First-principles data

## amorphous In-Ga-Zn oxide (In:Ga:Zn = 10:1:1), O atom (neighbours Ga at 1.87 Å (which has 4 O), Zn at 2.07 Å (5 O), In at 2.18 Å (5 O), In at 2.18 Å (6 O)), defect-free, quenched sample 5, 1 eV broadening, energy scale calibrated to ZnO's measured peak
r²SCAN with half a core hole results
remark: such values missed their lab check; a learned potential made the glass
E_onset (O K-edge, σ = 0.25 Mb): 532.49 eV
normalized first moment of the O K-edge XAS spectrum over 528–548 eV: 538.92 eV
position of the 1st of 3 absorption peaks at the O K edge: 535.8 eV
O K-edge photoabsorption peak location (no. 2 of 3): 544.9 eV
oxygen K-edge NEXAFS peak position (3rd peak out of 3): 546.7 eV

## amorphous indium gallium zinc oxide with an atomic ratio of In:Ga:Zn = 3:2:1, O atom (neighbours Ga at 1.88 Å (which has 4 O), Ga at 2.02 Å (5 O), In at 2.29 Å (5 O), In at 2.39 Å (6 O)), pristine, quenched model 4, 1 eV broadening, energies calibrated against the measured ZnO peak
r²SCAN with a full core hole results
remark: such values missed their lab check; a learned potential made the glass
E_onset (O K-edge, σ = 0.25 Mb): 532.11 eV
normalized first moment of the O K-edge XAS spectrum over 528–548 eV: 538.52 eV
position of the 1st of 4 absorption peaks at the O K edge: 534.0 eV
O K-edge photoabsorption peak location (no. 2 of 4): 536.3 eV
oxygen K-edge NEXAFS peak position (3rd peak out of 4): 539.2 eV
O K-edge XANES peak energy (peak 4 of 4): 542.8 eV

## amorphous In-Ga oxide (In:Ga = 2:1), O atom (neighbours Ga at 1.93 Å (which has 5 O), In at 2.12 Å (6 O), In at 2.23 Å (6 O), In at 2.26 Å (6 O)), defect-free, quenched sample 3, 1 eV broadening, energy scale calibrated to ZnO's measured peak
r²SCAN with half a core hole results
remark: such values missed their lab check; a learned potential made the glass
E_onset (O K-edge, σ = 0.25 Mb): 531.92 eV
normalized first moment of the O K-edge XAS spectrum over 528–548 eV: 538.72 eV
position of the 1st of 3 absorption peaks at the O K edge: 534.3 eV
O K-edge photoabsorption peak location (no. 2 of 3): 536.2 eV
oxygen K-edge NEXAFS peak position (3rd peak out of 3): 538.9 eV

## amorphous InGaZnO4 of low density (5.24 g/cm³), mean spectrum of 64 random O atoms, defect-free, 1 eV broadening, energy scale calibrated to ZnO's measured peak
LAK with a full core hole on r²SCAN geometries results
remark: such values missed their lab check; a learned potential made the glass
E_onset (O K-edge, σ = 0.25 Mb): 531.92 eV
normalized first moment of the O K-edge XAS spectrum over 528–548 eV: 538.48 eV
position of the only O K-edge absorption peak: 534.3 eV